Formula & Space group & Case & Theory & Remark & Surface energy [J/m²] \\
\hline
Y2ScAg & P4/mmm & (110) surface, 7.4 Å film & r2SCAN & - & 0.99 \\
ScAu2Al & Fm-3m & (110) surface, 11.5 Å film & MS-B86bl & doubtful: it includes the strain energy of another functional's geometry & 1.16 \\
Mn2Au3Al & P4mm & (110) surface, 9.5 Å film & MACE-MPA-0 (machine-learned potential) & - & 0.76 \\
WSi2C3 & No. 44 & (100)-oriented surface, 4.6 Å thick film & PET-OMat-S (machine-learned potential) & - & 1.79 \\
Hf2Ni2Au & No. 127 & (100)-oriented surface, 3.5 Å thick film & PBEsol & - & 2.18 \\
Cu2SnP2 & P-3m1 & (10-11) surface, 5.9 Å film & r2SCAN & - & 0.52 \\
YCuSi & No. 187 & (11-20)-oriented surface, 8.1 Å thick film & r2SCAN+SOC & doubtful: it includes the strain energy of another functional's geometry & 1.67 \\
CsTiTe2 & No. 15 & (001)-oriented surface, 5.9 Å thick film & PET-OMat-S+D3(BJ) (machine-learned potential) & - & 0.60 \\
La3GeS2 & No. 71 & (001)-oriented surface, 6.3 Å thick film & r2SCAN & - & 0.93 \\
BaHfAs2 & P63/mmc & (11-20) surface, 6.0 Å film & PBEsol & - & 0.96 \\
FeNiB2 & No. 11 & (010)-oriented surface, 6.0 Å thick film & PBEsol & - & 3.26 \\
CaYAuGe & No. 216 & (110)-oriented surface, 7.5 Å thick film & LDA & doubtful: it includes the strain energy of another functional's geometry & 1.10 \\
PbAl2ZrO6 & No. 164 & (11-20)-oriented surface, 6.9 Å thick film & HISS+SOC & doubtful: it includes the strain energy of another functional's geometry & 0.46 \\
Cd3S2Te & No. 43 & (010)-oriented surface, 12.8 Å thick film & HISS+SOC & doubtful: it includes the strain energy of another functional's geometry & 0.32 \\
Ru7Co & No. 187 & (11-20)-oriented surface, 6.7 Å thick film & PBEsol & - & 3.68 \\
Mn2Ag2AlS6 & No. 12 & (110)-oriented surface, 9.7 Å thick film & HSE06 & doubtful: it includes the strain energy of another functional's geometry & 0.40 \\
PtAg & No. 164 & (0001)-oriented surface, 9.5 Å thick film & N12 & doubtful: it includes the strain energy of another functional's geometry & 1.00 \\
Ga2AlPAs2 & Imm2 & (010) surface, 4.0 Å film & PBEsol & - & 0.65 \\
NH4At & No. 215 & (110)-oriented surface, 15.4 Å thick film & PET-MAD-S 1.6 (machine-learned potential) & - & 0.14 \\
RhZn2Ga & No. 11 & (010)-oriented surface, 6.2 Å thick film & PBEsol & - & 1.34 \\
CaMgSb & No. 139 & (100)-oriented surface, 6.6 Å thick film & HISS & doubtful: it includes the strain energy of another functional's geometry & 0.88 \\
Sr2MnTeO6 & No. 87 & (100)-oriented surface, 11.2 Å thick film & SevenNet-0 (machine-learned potential) & not the ground state & 0.89 \\
MgCd2O3 & No. 9 & (010)-oriented surface, 10.4 Å thick film & r2SCAN+rVV10 & - & 1.31 \\
ScAg2Zn & No. 99 & (110)-oriented surface, 4.7 Å thick film & r2SCAN & - & 1.03 \\